Calculated properties

crystal & space group & system & method & work function [eV] \\
\hline
Al1 Co1(11-20) slab & P3m1 & 4.0 Å thin film & r2SCAN & 4.27 \\
Co1 Ir2 Zn1(110) slab & P4mm & 3.8 Å thin film & BEEF-vdW & 5.09 \\